Computed values

r2SCAN run on tetragonal Nb₄N₃, dilute Tc impurity finished: enthalpy of solution of Tc = 1.25 eV, technetium solution energy E_sol at saturation = 1.62 eV, change in supercell volume due to one Tc atom = -2.5 Å³
r2SCAN run on MnFe₂Ge₃ (#65), dilute Tc impurity finished: enthalpy of solution of Tc = -0.27 eV, technetium solution energy E_sol at saturation = 0.33 eV, change in supercell volume due to one Tc atom = 6.2 Å³
r2SCAN run on Zr₄N (#64), dilute Tc impurity finished: enthalpy of solution of Tc = 1.30 eV, technetium solution energy E_sol at saturation = 2.27 eV, change in supercell volume due to one Tc atom = -9.4 Å³